DFT results

Task: estimate the TM result for Ni3PdPt4Pb4 intermetallic in #107 (-1.5% biaxial strain in the (100) plane).
Answer: density of states within about 0.4 eV of the Fermi energy 0.751 states/eV per atom

Q: What does DFT-r2SCAN give for TiAg6Al6 intermetallic in #71 (on the lattice of TiCu6Al6)?
A: The density of states within about 0.4 eV of the Fermi energy is 0.332 states/eV per atom.

Task: estimate the HISS result for VWMoPd intermetallic in #99 (P4mm order with 43% unlike pairs).
Answer: density of states within about 0.4 eV of the Fermi energy 0.466 states/eV per atom

Q: What does LDA (VWN) give for TiNbAl6 intermetallic in #67 (at 8 GPa)?
A: The density of states within about 0.4 eV of the Fermi energy is 0.302 states/eV per atom.

Task: estimate the DFT-PBEsol result for plutonium cobalt silicide (PuCo2Si2) in #69 (+0.75% uniaxial strain along [100]).
Answer: density of states within about 0.4 eV of the Fermi energy 1.737 states/eV per atom, maximum local spin moment 4.632 Bohr magnetons, strain energy Es 0.669 meV/atom and stress along the uniaxial loading direction (positive for tension) 2.009 GPa

Q: What does DFT-HSE06 give for La3Pd4Cd4 intermetallic in #71?
A: The density of states within about 0.4 eV of the Fermi energy is 0.483 states/eV per atom.

Task: estimate the DFT-HSE06 result for Mn2FeNi9 intermetallic in #164.
Answer: density of states within about 0.4 eV of the Fermi energy 0.217 states/eV per atom, spin polarization ratio near the Fermi energy -3.61 % and maximum local spin moment 3.940 Bohr magnetons

Q: What does DFT-HSE06 give for LaCoNiGa5 in C2/m?
A: The density of states within about 0.4 eV of the Fermi energy is 0.293 states/eV per atom.

Q: What does DFT-PBEsol give for CaYCo intermetallic in #63 (spins alternating (100) planes)?
A: The density of states within about 0.4 eV of the Fermi energy is 1.164 states/eV per atom, the maximum local spin moment is 0.418 Bohr magnetons and the energy relative to the ferromagnetically initialized state is 3.25 meV per Co atom.

Q: What does DFT-PBEsol give for FeCo2Al3 in I4/mmm (I4/mmm order with 56% unlike pairs)?
A: The density of states within about 0.4 eV of the Fermi energy is 0.712 states/eV per atom and the configurational energy (P4/mmm ordering taken as zero) is -7.445 meV/atom.

Q: What does DFT-HSE06 give for CoGa3 intermetallic in #136?
A: The density of states within about 0.4 eV of the Fermi energy is 0.201 states/eV per atom.

Task: estimate the rVV10 result for calcium chromium cobalt carbide (CaCrCoC2) in #119 (spins parallel).
Answer: density of states within about 0.4 eV of the Fermi energy 0.698 states/eV per atom and spin polarization ratio near the Fermi energy -7.37 %

Task: estimate the DFT-r2SCAN result for Pt2Ni intermetallic in #71 (spins alternating (001) planes).
Answer: density of states within about 0.4 eV of the Fermi energy 1.228 states/eV per atom, maximum local spin moment 0.929 Bohr magnetons and total energy relative to the FM-initialised calculation 43.50 meV per Ni atom

Task: estimate the DFT-PBEsol result for Ta3CoAu2Zn6 intermetallic in #65 (remark: not the ground state).
Answer: density of states within about 0.4 eV of the Fermi energy 0.560 states/eV per atom, spin polarization ratio near the Fermi energy -24.06 %, shear modulus (VRH average) 58.71 GPa, VRH Young's modulus 156.8 GPa, maximum local spin moment 1.116 Bohr magnetons and ν (Hill average) 0.336

Q: What does DFT-r2SCAN give for Ba2CuFeO3S in #129 (-3.6% biaxial strain in the (100) plane)?
A: The density of states within about 0.4 eV of the Fermi energy is 0.132 states/eV per atom, the spin polarization ratio near the Fermi energy is -33.10 %, the maximum local spin moment is 3.982 Bohr magnetons, the strain energy Es is 21.10 meV/atom and the mean in-plane stress (negative in compression) is -5.749 GPa.

Q: What does DFT-r2SCAN give for Ga6N3As2Sb in #8?
A: The density of states within about 0.4 eV of the Fermi energy is 0.075 states/eV per atom.

Q: What does DFT-HSE06 give for niobium palladium silicide (NbPdSi) in #62 (+2.4% biaxial strain in the (010) plane, other dimensions held)?
A: The density of states within about 0.4 eV of the Fermi energy is 0.436 states/eV per atom, the strain energy Es is 22.25 meV/atom and the mean in-plane stress (negative in compression) is 9.383 GPa.

Q: What does vdW-DF2 give for WMo2SnSe8 in P3m1?
A: The density of states within about 0.4 eV of the Fermi energy is 0.292 states/eV per atom.

Q: What does DFT-HSE06 give for BaIn2 intermetallic in #74?
A: The density of states within about 0.4 eV of the Fermi energy is 0.218 states/eV per atom, the shear modulus (VRH average) is 26.03 GPa, the VRH Young's modulus is 62.13 GPa, the ν (Hill average) is 0.193, the polycrystalline longitudinal sound velocity is 3.314 km/s and the S-wave velocity of the polycrystalline material is 2.043 km/s.

Task: estimate the GAM result for lanthanum nickel oxide (La3Ni2O6) in #139 (-1.2% biaxial strain in the (001) plane).
Answer: density of states within about 0.4 eV of the Fermi energy 0.512 states/eV per atom

Q: What does DFT-PBEsol give for VCrPt2 intermetallic in #123 (remark: doubtful: the run may have ended in a false, metastable or unconverged electronic or spin state)?
A: The density of states within about 0.4 eV of the Fermi energy is 1.049 states/eV per atom, the maximum local spin moment is 0.000 Bohr magnetons and the spin polarization ratio near the Fermi energy is 16.42 %.

Q: What does DFT-HSE06 give for Zr6Zn7 in R-3m?
A: The density of states within about 0.4 eV of the Fermi energy is 0.727 states/eV per atom.

Q: What does DFT (LDA) give for ruthenium vanadium oxide (Ru2VO6) in #136 (on the lattice of Ta2VO6)?
A: The density of states within about 0.4 eV of the Fermi energy is 0.868 states/eV per atom.

Task: estimate the DFT-PBEsol result for iron nickel boride (Fe2NiB) in #82 (+4.5% uniaxial strain along [100]).
Answer: density of states within about 0.4 eV of the Fermi energy 0.912 states/eV per atom, spin polarization ratio near the Fermi energy -19.22 %, maximum local spin moment 1.929 Bohr magnetons, strain energy Es 5.933 meV/atom and stress along the uniaxial loading direction (positive for tension) 5.341 GPa